Calculated properties

| crystal | theory | remark | result |
|---|---|---|---|
| Si(100)-(2×1), with one OH and one H on each dimer, and every OH on the same side of the row | HSE06//r2SCAN+rVV10 | a thin slab's edges, which may be those of its other face | absolute VBM position (vacuum level = 0) -5.15 eV; E_CBM − E_vac -3.41 eV |
| GaN(0001), with three F for every four top Ga atoms | HSE06//r2SCAN+rVV10 | the slab has an unscreened polarization field; a thin slab's edges, which may be those of its other face | absolute VBM position (vacuum level = 0) -8.98 eV; E_CBM − E_vac -5.65 eV |
| bare InAs(110) | r2SCAN+rVV10 | a thin slab's edges, which may be those of its other face | valence band maximum relative to the vacuum level -5.10 eV; conduction band minimum relative to the vacuum level -4.14 eV |
| bare wurtzite ZnO(10-10) | r2SCAN+rVV10 | a thin slab's edges, which may be those of its other face | absolute VBM position (vacuum level = 0) -5.90 eV; E_CBM − E_vac -4.64 eV |
| free-standing monolayer WSe2 (2H) under 4% biaxial tension | dielectric-dependent range-separated hybrid r2SCAN | such values missed their lab check | valence-band-maximum energy with respect to the vacuum level -5.85 eV |
| free-standing monolayer phosphorene | HSE06 | such values missed their lab check | valence-band-maximum energy with respect to the vacuum level -5.46 eV |
| amorphous HfO2 with 6.7 F per nm² | r2SCAN+rVV10 | one small patch, and a learned potential made the glass; the surface is metastable, as it has a lower form; a thin slab's edges, which may be those of its other face | absolute VBM position (vacuum level = 0) -7.08 eV; E_CBM − E_vac -2.74 eV |
| bare anatase TiO2(101) | HSE06//r2SCAN+rVV10 | a thin slab's edges, which may be those of its other face | absolute VBM position (vacuum level = 0) -8.47 eV; E_CBM − E_vac -4.59 eV |
| amorphous Al2O3 with 7.2 F per nm² | HSE06//r2SCAN+rVV10 | one small patch, and a learned potential made the glass; the surface is metastable, as it has a lower form; a thin slab's edges, which may be those of its other face | absolute VBM position (vacuum level = 0) -9.28 eV; E_CBM − E_vac -3.72 eV |
| β-Si3N4(0001) with 6.0 Si-H and 6.0 NH per nm² | r2SCAN+rVV10 | a thin slab's edges, which may be those of its other face | absolute VBM position (vacuum level = 0) -5.17 eV |
| free monolayer of MoSe2 | r2SCAN+rVV10 | a thin slab's edges, which may be those of its other face | absolute VBM position (vacuum level = 0) -5.58 eV; E_CBM − E_vac -4.02 eV |
| monolayer 1T-SnS2 | r2SCAN+rVV10 | a thin slab's edges, which may be those of its other face | valence band maximum relative to the vacuum level -7.12 eV; conduction band minimum relative to the vacuum level -5.16 eV |